At the r2SCAN+rVV10 level, PtSTe in C2/m shows a density of states within about 0.4 eV of the Fermi level of 0.261 states/eV per atom.

At the r2SCAN+D3(BJ)-ATM level, H on the O site in Ca$_3$SiO in Imma (1 in 6) shows a substitution energy of 6.58 eV.

At the r²SCAN level, the neutral Ta vacancy (next to 8 Ta) in Ta$_3$Mo in Fm$\bar{3}$m (32-atom cell) shows a density of states within about 0.4 eV of the Fermi level of 1.067 states/eV per atom.

At the SevenNet-0 (machine-learned potential) level, Ni substituting for Pt in CrPt4PdP in P4/mmm (1 in 16) shows a substitution energy of -0.15 eV.

According to BLYP, the (111) surface of CrIr3 in Pm-3m (4.4 Å film) (remark: doubtful) has a work function of 4.59 eV.

According to r²SCAN, As on the O site (site 2 of 2) in behoite (BeH$_2$O$_2$) (1 in 16) (remark: doubtful: the cell isn't fully relaxed) has a computed widest gap near the Fermi level of 2.027 eV and a computed gap between filled and empty levels of 1.293 eV.

According to r²SCAN, InVO4 in I41/a has a lattice constant a of 4.910 Å, a lattice constant c of 10.95 Å, a density of 5.781 g/cm³, a mean distance to the nearest neighbour of 1.816 Å and a mean distance from V to its 4 nearest neighbours of 1.733 Å. Experiment gives InVO4 (phase not stated) a density of 4.61 g/cm³ (crystalline phase).

At the HSE06 level, the (110) surface of Pd2ZnIn in Fm-3m (8.9 Å film) (remark: doubtful: it includes the strain energy of another functional's geometry) shows a surface energy of 1.05 J/m².